{"compound": "α-cristobalite SiO2(101) with 4.9 single silanols per nm²", "system": "band of the C-H stretch of CH3 bonded to N (the lower in wavenumber of 2 such; one mode per cell) at the reacting site after the step La-O-H* + Hf(NMe2)4 → La-O-Hf(NMe2)3* + HNMe2 (earlier: LaCp3 binds at O-H and loses Cp as CpH, then H2O replaces the grafted group's Cp with OH, releasing CpH (twice)), 1.6 nm² cell", "method": "r2SCAN+rVV10", "remark": "such values missed their lab check in r2SCAN+rVV10; other bonds also changed, which the equation doesn't show; the product may have lower forms", "ω_harm [cm^-1]": 2879, "fundamental frequency in the Morse oscillator model [cm^-1]": 2739, "harmonic frequency with H replaced by D [cm^-1]": 2077}